Computed values

PBEsol gives K2MgZnF6 (Fm-3m) a polycrystalline transverse sound velocity of 3.355 km s⁻¹ and a θD from elastic constants of 472.7 K.
PBE predicts that Mg8ZnCdO10 (C2/m) has a me* of 0.32 m₀.
PBE predicts that alpha-tin (Fd-3m) has an a-axis lattice constant of 6.636 angstrom, a ρ_calc of 5.397 g/cm³, an average distance from each atom to its closest neighbor of 2.873 angstrom and a shortest distance between non-H atoms of 2.873 angstrom. When Sn (Fd-3m) is measured, a = 6.489 Å (α, diamond, below 13 C) and the density is 5.75 g/cm³ (grey, diamond, 298 K).
PET-OMAD-S (machine-learned potential) predicts that CsRbCd8As6 (P2/m) has a mean atomic volume of 27.0 Å3/atom.